MnSn(PO4)2 (space group P21/m) | r2SCAN+U | shear modulus: 39 GPa | Young's modulus: 89 GPa
Mg1 Sb2 Si1 Te6 (space group #143), spin polarisation off | r2SCAN+rVV10 | formation energy: -0.3 eV/atom
F1 Rb1 (space group #63), (010) face | r2SCAN | ionization energy: 5.7 eV
O5 Sn1 V2 (space group #15) | r2SCAN+U+rVV10 | net magnetic moment: 0.0 μB/atom
As1 Cu1 Se1 Te1 (space group #156) | r2SCAN+rVV10 | formation energy: 0.0 eV/atom
Se2 Sn1 Zn1 (space group #156) | r2SCAN+rVV10 | density: 5.52 g/cm³ | energy above competing phases: 90 meV/atom | cohesive energy: 3.20 eV/atom
B4 Fe2 Ta1 (space group #71) | r2SCAN with spin-orbit coupling in second variation | orbital moment of the most magnetic atom in r2SCAN: 0.070 μB
B4 N4 Se3 (space group #3) | HSE06 | calculated band gap: 2.6 eV